Task: estimate the r2SCAN+rVV10 result for the reaction Si-O + H2 → Si-H + H-O of one molecule with one Si-O bond in glassy SiO_x at x = 1.5 (Si44O66 structural model) (at one 1.63 Å bond picked as typical, with the attacked Si bonded to 3 O and 1 Si, and the leaving O to 2 Si at an angle of 146° to the bond, before the molecule comes) (remark: the glass is a bond-switching model).
Answer: net charge on the attacked Si by Bader partitioning 2.58 e and Bader charge q(O) of the leaving atom -1.65 e

Task: estimate the r2SCAN+rVV10 result for the reaction Si-O + HCl → Si-Cl + H-O of one molecule with one Si-O bond in Hf2Si2O5N2 in non-crystalline form (prior to the molecule's approach, one 1.62 Å Si–O bond taken as typical, attacked Si bonded to 4 O, leaving O to 1 Si and 2 Hf angled at 125°, 126° from the bond) (remark: a learned potential made the glass).
Answer: net charge on the attacked Si by Bader partitioning 3.24 e and Bader charge q(O) of the leaving atom -1.53 e

Task: estimate the r2SCAN+rVV10 result for the reaction Si-Si + H2S → Si-SH + H-Si of one molecule with one Si-Si bond in hydrogenated amorphous silicon carbide (SiC:H) with 42% H (modelled as Si40C44H60) (at one 2.47 Å bond picked as typical, with the attacked Si bonded to 3 C and 1 Si, and the leaving Si to 3 C and 1 Si at angles of 101°, 110° and 119° to the bond, with the molecule beside it, before it reacts) (remark: the glass is a bond-switching model).
Answer: net charge on the attacked Si by Bader partitioning 2.10 e, Bader charge q(Si) of the leaving atom 1.95 e, q_Bader(S of the molecule) -0.12 e and Bader effective charge of the H atom that undergoes transfer 0.03 e

Q: What does r2SCAN+rVV10 give for the reaction Si-O + HCl → Si-Cl + H-O of one molecule with one Si-O bond in Si4O5N2 in non-crystalline form (at one 1.64 Å bond picked for a low transition state and for a low product, with the attacked Si bonded to 3 O and 1 N, and the leaving O to 2 Si at an angle of 94° to the bond, before the molecule comes) (remark: a learned potential made the glass)?
A: The net charge on the attacked Si by Bader partitioning is 3.21 e and the Bader charge q(O) of the leaving atom is -1.61 e.

Task: estimate the r2SCAN+rVV10 result for the reaction Si-CH3 + CH3OH → Si-OCH3 + CH4 of one molecule with one Si-CH3 bond in OSG (SiCOH) with one methyl group per Si atom (modeled as Si22C22O33H66) (molecule in place before attack on Si with 2 O and 2 C ligands, at one bond of length 1.85 Å selected for a low TS, leaving C attached to 3 H and 1 Si at 111°, 111° and 112° relative to the bond) (remark: the glass is a bond-switching model).
Answer: net charge on the attacked Si by Bader partitioning 3.04 e, Bader charge q(C) of the leaving atom -0.75 e, q_Bader(O of the molecule) -1.19 e and Bader effective charge of the H atom that undergoes transfer 0.61 e

Task: estimate the r2SCAN+rVV10 result for the reaction Si-O + HBr → Si-Br + H-O of one molecule with one Si-O bond in amorphous SiOCN containing 11 atomic percent hydrogen (modeled as Si40O40N18C10H14) (transition state of the reaction at one 1.63 Å bond chosen for a low-energy saddle point, where the Si under attack has 4 O neighbours and the leaving O has 2 Si, its other bond lying at 156° to this one) (remark: the glass is a bond-switching model).
Answer: net charge on the attacked Si by Bader partitioning 3.16 e, Bader charge q(O) of the leaving atom -1.52 e, q_Bader(Br of the molecule) -0.65 e and Bader effective charge of the H atom that undergoes transfer 0.62 e

Q: What does r2SCAN+rVV10 give for the reaction Si-O + H2S → Si-SH + H-O of one molecule with one Si-O bond in porous low-k organosilicate glass (SiCOH) with two methyl groups per three Si atoms (simulated as Si27C18O45H54) (product state for one representative 1.63 Å bond, attacked Si coordinated to 3 O and 1 C, leaving O coordinated to 2 Si at 143° to that bond) (remark: the glass is a bond-switching model)?
A: The net charge on the attacked Si by Bader partitioning is 3.02 e, the Bader charge q(O) of the leaving atom is -1.49 e, the q_Bader(S of the molecule) is -0.64 e and the Bader effective charge of the H atom that undergoes transfer is 0.66 e.

Task: estimate the r2SCAN+rVV10 result for the reaction Si-C + HCl → Si-Cl + H-C of one molecule with one Si-C bond in hydrogen-free a-SiOC containing 9 at.% carbon (Si42C10O64 cell) (at one 1.97 Å bond picked for a low transition state, with the attacked Si bonded to 2 O and 2 C, and the leaving C to 4 Si at angles of 84°, 104° and 129° to the bond, at the transition state) (remark: the glass is a bond-switching model).
Answer: net charge on the attacked Si by Bader partitioning 2.98 e, Bader charge q(C) of the leaving atom -2.37 e, q_Bader(Cl of the molecule) -0.61 e and Bader effective charge of the H atom that undergoes transfer 0.24 e

Q: What does r2SCAN+rVV10 give for the reaction Si-O + CH3OH → Si-OCH3 + H-O of one molecule with one Si-O bond in amorphous organosilicate dielectric (SiCOH) averaging 0.33 methyl groups per silicon atom (simulated as Si30C10O55H30) (representative 1.64 Å Si–O bond in the empty glass, attacked Si with 3 O + 1 C, leaving O with 2 Si at 132° to the bond) (remark: the glass is a bond-switching model)?
A: The net charge on the attacked Si by Bader partitioning is 3.15 e and the Bader charge q(O) of the leaving atom is -1.64 e.

Q: What does r2SCAN+rVV10 give for the reaction Si-O + H2S → Si-SH + H-O of one molecule with one Si-O bond in phosphosilicate glass (PSG) with P:Si = 1:8 (Si32P4O74 model) (in the product structure for one 1.63 Å bond of the attacked SiO4 unit, selected for low transition-state energy, the leaving O bridging 2 Si at an angle of 127°) (remark: the glass is a bond-switching model)?
A: The net charge on the attacked Si by Bader partitioning is 3.14 e, the Bader charge q(O) of the leaving atom is -1.48 e, the q_Bader(S of the molecule) is -0.62 e and the Bader effective charge of the H atom that undergoes transfer is 0.63 e.

Q: What does r2SCAN+rVV10 give for the reaction Si-OH + CH3OH → Si-OCH3 + H2O of one molecule with one Si-OH bond in SiO2 (amorphous, Si:OH = 6:1, model formula Si36O75H6) (at one 1.61 Å bond picked as typical, with the attacked Si bonded to 4 O, and the leaving O to 1 H and 1 Si at an angle of 123° to the bond, with the molecule beside it, before it reacts) (remark: the glass is a bond-switching model; other bonds change too)?
A: The net charge on the attacked Si by Bader partitioning is 3.26 e, the Bader charge q(O) of the leaving atom is -1.46 e, the q_Bader(O of the molecule) is -1.28 e and the Bader effective charge of the H atom that undergoes transfer is 0.68 e.

Q: What does r2SCAN+rVV10 give for the reaction Si-C + CH3OH → Si-OCH3 + H-C of one molecule with one Si-C bond in hybrid organosilica glass (SiCOH) with CH2 substituted for one in four bridging oxygens (simulation cell Si32C16O48H32) (at one 1.84 Å bond picked for a low product, with the attacked Si bonded to 3 O and 1 C, and the leaving C to 2 H and 2 Si at angles of 106°, 111° and 117° to the bond, at the transition state) (remark: the glass is a bond-switching model)?
A: The net charge on the attacked Si by Bader partitioning is 3.16 e, the Bader charge q(C) of the leaving atom is -1.25 e, the q_Bader(O of the molecule) is -1.31 e and the Bader effective charge of the H atom that undergoes transfer is 0.50 e.

Task: estimate the r2SCAN+rVV10 result for the reaction Si-O + NH3 → Si-NH2 + H-O of one molecule with one Si-O bond in Zn2SiO4 in non-crystalline form (once reacted, for a typical 1.64 Å bond whose attacked Si has 4 O neighbours and whose leaving O has 1 Si and 2 Zn neighbours at 121° and 125° to the bond) (remark: a learned potential made the glass; other bonds change too).
Answer: net charge on the attacked Si by Bader partitioning 3.19 e, Bader charge q(O) of the leaving atom -1.31 e, q_Bader(N of the molecule) -1.64 e and Bader effective charge of the H atom that undergoes transfer 0.63 e